Computed values

compound	symmetry	system	method	remark	result
abstraction Si(CH3)4(g) + F(g) → Si(CH2)(CH3)3(g) + HF(g)	-	-	PW6B95-D3(BJ)//ωB97X-D3(BJ)	-	Δ_rH(298 K) -136.5 kJ/mol
rutile TiO2	P42/mnm	Ga on Ti's site next to Ga on Ti's site, charge -1, spin 1/2, about C2 symmetry, nucleus: Ti with 6 O at 1.92 to 2.01 Å, 4.53 Å from the atom with the most spin, mean of 2 alike	PBEsol on HSE06 geometries	this charge is never the stable one	⁴⁷Ti isotropic hyperfine coupling constant -0.08 MHz; axial component of the ⁴⁷Ti hyperfine tensor, (A∥ − a_iso)/2 -0.09 MHz; ⁴⁷Ti quadrupolar coupling constant -18.5 MHz; local spin population from Voronoi analysis -0.001 electrons
gas-phase insertion Ni(tmeda)Cl2 + SiCl2 → Ni(SiCl3)(tmeda)Cl	-	tmeda: tetramethylethylenediamine	PW6B95-D3(BJ)//ωB97X-D3(BJ)	the same calculation in ωB97M-V missed its lab check on transition metals' reaction enthalpies; a ground state's spin is unsure	Δ_rH(298 K) -141.6 kJ/mol
aqueous cleavage of the Si-O bond of Si(OH)3-OC2H5 (a cluster model of deposited SiO2) by water	-	3 additional explicit water molecules, pure water, associative pathway, not the lowest one found	ωB97M-V/SMD//B3LYP-D4	this method missed its lab check	Gibbs free energy of activation ΔG‡ at 25 °C for the greatest climb from the reactants or any previously reached minimum 94.0 kJ/mol
wurtzite aluminium nitride	P63mc, #186	Sc_Al–Hf_Al center, charge -1, spin 1, about Cs symmetry, nucleus: Al with 4 N at 1.88 to 1.90 Å, 5.39 Å from the atom with the most spin, mean of 2 alike	PBEsol on HSE06 geometries	-	²⁷Al C_Q 1.82 MHz; local spin population from Voronoi analysis 0.003 electrons
vanadium aluminium carbide	P63/mmc, #194	diffusion of interstitial O, highest saddle point for diffusion in the (001) plane, O coordinated by 2 Al and 1 V	r2SCAN meta-GGA	-	shortest O-Al interatomic distance 1.80 Å; shortest O-V interatomic distance 1.94 Å; distance from O to the nearest ideal Al lattice site 1.58 Å; jump length λ of the oxygen atom 1.91 Å
polar orthorhombic (Pca21) ZrO2 with Ca on 6.25% of the cation sites and compensating vacancies on 3.12% of the O sites	-	(111) film at 0% biaxial strain, one quasi-random Zr30Ca2O62 cell, uniform polarization reversal with oxygen crossing the cation planes, through Pbcm	r²SCAN+rVV10	not checked against measurements; the polar phase is strongly distorted	switching barrier E_b 153.1 meV per formula unit; ΔE(reversed − initial), same dopant site occupancy 9.6 meV per formula unit; spontaneous polarization P_s (half the switched charge along c) 76.8 μC cm⁻²; spontaneous polarization along the film normal 44.5 μC cm⁻²
solid Cr(C6H7N)(CO)3 (C6H7N has SMILES Nc1ccccc1)	-	2 formula units per primitive cell of the P-1 molecular crystal	rev-vdW-DF2	-	mean Cr-C bond length 2.109 Å; shortest non-bonded O...H distance between molecules 2.10 Å; closest approach of carbon atoms in different molecules 3.17 Å; shortest non-bonded C...H distance between molecules 2.71 Å; shortest non-bonded Cr...C distance between molecules 4.38 Å
single hafnium adatom at the B-type step edge, with its triangular microfacet, on palladium (111)	-	-	transition-state theory on r²SCAN+rVV10 with PBEsol's prefactor	this method missed its lab check on barriers; the adatom is metastable, as it's lower once it enters or rearranges the surface; the slab's magnetism may be an artefact; the prefactor is assumed, and may be tenfold off	interlayer mass-transport rate per path, exchange mechanism, downward, at 25 °C 3.8e+10 s⁻¹; interlayer mass-transport rate per path, exchange mechanism, downward, at 100 °C 8.6e+10 s⁻¹
wurtzite gallium(III) nitride	-	Li_Ga–Ge_Ga center, charge +1, spin 1, about C1 symmetry, nucleus: Ge with 4 N at 1.83 to 1.90 Å, part of the defect, 3.87 Å from the atom with the most spin	PBEsol on HSE06 geometries	-	nuclear quadrupole coupling constant C_Q of ⁷³Ge 21.0 MHz; local spin population from Voronoi analysis 0.000 electrons
F-terminated β-Ga2O3(010) (11.6 F/nm²)	-	ligand transfer F* + SiBr(CH3)3 → Br* + SiF(CH3)3, which hands Br to a top Ga atom (originally bonded to 3 F and 2 O), in-plane supercell area: 1.37 nm2	ωB97M-V//r²SCAN+rVV10	not checked against measurements; the ligand ends on another atom; the surface is metastable, as it has a lower form	energy of the separated products relative to the separated reactants -0.92 eV; E_des of the gaseous product 0.56 eV
interstitial O near the interface of Al2O3 on GaN(0001)	-	3.8 Å into the amorphous Al2O3 from interface 1, the Ga face, (0001), of GaN against Al2O3, bonded to 2 Al + 1 O at charge 0, bonded to 3 Al at charge -2	HSE06 hybrid DFT	one site in one model	net spin moment, q = 0 0.00 Bohr magnetons; shortest interatomic distance from the O atom to a bonded neighbor, O, charge state 0 1.450 Å; IAO-based partial atomic charge on O at total charge 0 -0.43 e